When (Ge, Ce) co-doped monoclinic ZrO2 (P21/c) with 3.12% Ge and 3.12% Ce on the cation sites (σ = 0, single SQS configuration, Zr30GeCeO64) is calculated with r2SCAN+rVV10, the average Z*_Born(Ge) is 4.49 e, the average Z*_Born(Zr) is 5.31 e, the average Z*_Born(Ce) is 5.46 e and the average Z*_Born(O) is -2.64 e.